Task: estimate the DFT-r2SCAN result for TiFeCoAl (F-43m) (at 600 K).
Answer: third-order anharmonic force in classically sampled thermal configurations as a percent of the harmonic force 12, four-phonon scattering as a percentage of all scattering of heat-carrying phonons 13 and tunnelling contribution as a percentage of thermal conductivity 0.00

Task: estimate the DFT-r2SCAN result for Ga$_{3}$ScN$_{4}$ (No. 8) (600 K).
Answer: third-order anharmonic force in classically sampled thermal configurations as a percent of the harmonic force 21, four-phonon scattering as a percentage of all scattering of heat-carrying phonons 7 and tunnelling contribution as a percentage of thermal conductivity 1

Task: estimate the r2SCAN+rVV10 result for KBiTe2 (R-3m) (at 300 K).
Answer: third-order anharmonic force in classically sampled thermal configurations as a percent of the harmonic force 25, four-phonon scattering as a percentage of all scattering of heat-carrying phonons 12 and tunnelling contribution as a percentage of thermal conductivity 8

Task: estimate the DFT-r2SCAN result for X1-La$_{2}$SiO$_{5}$ (600 K).
Answer: third-order anharmonic force in classically sampled thermal configurations as a percent of the harmonic force 20, four-phonon scattering as a percentage of all scattering of heat-carrying phonons 10 and tunnelling contribution as a percentage of thermal conductivity 34